Computed values

Crystal  Case  Theory  Remark  Result
NH2O⁻ attack on Si(SiH3)F2-H (a cluster representing silicon) with Si–H cleavage in water  3 additional explicit water molecules, 1 M etchant, associative pathway, not the lowest path found  ωB97M-V/SMD//B3LYP-D4  this method missed its lab check; rough, as a constrained structure stands in for a saddle  Gibbs energy barrier at 25 °C (largest rise from the reactants or any minimum reached first) 59.5 kJ/mol
oxidation of the Ge–H bond in the SiGe cluster model Ge(GeH3)(SiH3)2–H by H2O2 in aqueous solution  extra explicit H2O: 3, etchant: 1 mol/L, mechanism: one-step oxidation  r2SCAN-D4/SMD//B3LYP-D4  this method missed its lab check; B3LYP-D4 and ωB97M-V disagree, so the saddle may be misplaced; ωB97M-V's barriers for Ge and SiGe are far above those from measured etch rates  Gibbs energy barrier at 25 °C (largest rise from the reactants or any minimum reached first) 85.2 kJ/mol; log10 of the Eyring rate per bond in s⁻¹ (25 °C, 1 mol/L of etchant) -2.1
cleavage of the Ti–O bond by HF in water for the Ti(OH)F2-OTi(OH)3 cluster model of TiO2  extra explicit waters: 3, etchant: 1 M, path: new group binds to the metal first  LC-ωPBE-D3(BJ)/SMD//B3LYP-D4  this method missed its lab check; rough, as its top isn't a saddle; the metal has fewer neighbors than in many solids, so may react far more easily than its film; the metal may hold too few waters; ωB97M-V's barriers on metals are below measured ones; forms with a further bridge, which can be much lower, were left out  Gibbs energy barrier at 25 °C (largest rise from the reactants or any minimum reached first) 50.1 kJ/mol; log10 of the Eyring rate per bond in s⁻¹ (25 °C, 1 mol/L of etchant) 4.0
aqueous cleavage of the Si-Si bond of Si(OH)3-SiH2BH3⁻ (a cluster model of boron-doped silicon) by water  competing direct path, no adduct formed, not the lowest path found, 3 extra explicit waters, pure water  DLPNO-CCSD(T)/CBS//B3LYP-D4 plus ωB97M-V/SMD solvation  this method missed its lab check  Gibbs energy barrier at 25 °C (largest rise from the reactants or any minimum reached first) 175.6 kJ/mol
Hf–N bond breaking by OH⁻(aq) in the HfF3-NH2 cluster model of an oxidized Hf nitride surface  explicit solvation by 3 extra waters, 1 molar etchant, hydrolytic mechanism  ωB97M-V/SMD//B3LYP-D4  this method missed its lab check; the metal has fewer neighbors than in many solids, so may react far more easily than its film; the metal may hold too few waters; ωB97M-V's barriers on metals are below measured ones  Gibbs energy barrier at 25 °C (largest rise from the reactants or any minimum reached first) 49.4 kJ/mol; log10 of the Eyring rate per bond in s⁻¹ (25 °C, 1 mol/L of etchant) 4.1
Si–N bond cleavage in the silicon nitride cluster model Si(OH)3-NHSi(OH)3 by HF with H3PO4 in aqueous solution  reactants plus 3 explicit H2O, preformed etchant complex conc. 1 M, associative mechanism  LC-ωPBE-D3(BJ)/SMD//B3LYP-D4  this method missed its lab check; rough, as its top isn't a saddle; ωB97M-V's Si-N barriers are far below those from measured etch rates  Gibbs energy barrier at 25 °C (largest rise from the reactants or any minimum reached first) 28.5 kJ/mol; log10 of the Eyring rate per bond in s⁻¹ (25 °C, 1 mol/L of preassociated etchant) 7.8
the aqueous cleavage of the Si-Si bond of Si(OH)3-Si(SiH3)(GeH3)2 (a cluster model of SiGe) by HF2⁻  3 further explicit waters, etchant at 1 mol/L, associative path  ωB97M-V/SMD//B3LYP-D4  this method missed its lab check  Gibbs energy barrier at 25 °C (largest rise from the reactants or any minimum reached first) 52.0 kJ/mol; log10 of the Eyring rate per bond in s⁻¹ (25 °C, 1 mol/L of etchant) 3.7; log10 of the second-order Eyring rate constant per bond in L mol⁻¹ s⁻¹ (25 °C, dilute limit) 3.7
cleavage of the W–O bond by HF in water for the WO2(OH)-OWO2OH cluster model of WO3  extra explicit waters: 4, etchant: 1 M, path: new group binds to the metal first  LC-ωPBE-D3(BJ)/SMD//B3LYP-D4  this method missed its lab check; the metal has fewer neighbors than in many solids, so may react far more easily than its film; the metal may hold too few waters; ωB97M-V's barriers on metals are below measured ones; forms with a further bridge, which can be much lower, were left out  Gibbs energy barrier at 25 °C (largest rise from the reactants or any minimum reached first) 55.2 kJ/mol; log10 of the Eyring rate per bond in s⁻¹ (25 °C, 1 mol/L of etchant) 3.1
aqueous oxidation of the Si-Sb bond of SiH2(OH)-SbH2 (a cluster model of antimony-doped silicon) by H2O2 with HF  one-step oxidation mechanism, with 3 additional explicit waters, etchant as a preformed complex at 1 M  r2SCAN-D4/SMD//B3LYP-D4  this method missed its lab check  Gibbs energy barrier at 25 °C (largest rise from the reactants or any minimum reached first) 57.4 kJ/mol; log10 of the Eyring rate per bond in s⁻¹ (25 °C, 1 mol/L of preassociated etchant) 2.7
the aqueous cleavage of the Sn-O bond of Sn(OH)2F-OSn(OH)3 (a cluster model of SnO2) by acid hydrolysis with H3O⁺  3 further explicit waters, etchant at 1 mol/L, hydrolysis  PBE0-D3(BJ)/SMD//B3LYP-D4  this method missed its lab check; the metal has fewer neighbors than in many solids, so may react far more easily than its film; the metal may hold too few waters; ωB97M-V's barriers on metals are below measured ones; forms with a further bridge, which can be much lower, were left out  Gibbs energy barrier at 25 °C (largest rise from the reactants or any minimum reached first) 47.5 kJ/mol; log10 of the Eyring rate per bond in s⁻¹ (25 °C, 1 mol/L of etchant) 4.5
the aqueous cleavage of the Si-Ge bond of SiH2(GeH3)-GeH3 (a cluster model of SiGe) by water  no further explicit waters, etchant at 1 mol/L, direct path with no adduct  PBE0-D3(BJ)/SMD//B3LYP-D4  this method missed its lab check; ωB97M-V's barriers for Ge and SiGe are far above those from measured etch rates  Gibbs energy barrier at 25 °C (largest rise from the reactants or any minimum reached first) 163.7 kJ/mol; log10 of the Eyring rate per bond in s⁻¹ (25 °C, in pure water) -15.9
reaction of In(OH)2(H2O)-OGa(OH)2(H2O) with H3PO4 in water breaking the In-O bond (cluster model of an In, Ga, Zn or Sn oxide such as IGZO or ITO)  extra explicit waters: 3, etchant: 1 M, path: new group binds to the metal first  ωB97M-V/C-PCM//B3LYP-D4  this method missed its lab check; the metal has fewer neighbors than in many solids, so may react far more easily than its film; the metal may hold too few waters; ωB97M-V's barriers on metals are below measured ones; forms with a further bridge, which can be much lower, were left out  Gibbs energy barrier at 25 °C (largest rise from the reactants or any minimum reached first) 39.5 kJ/mol; log10 of the Eyring rate per bond in s⁻¹ (25 °C, 1 mol/L of etchant) 5.9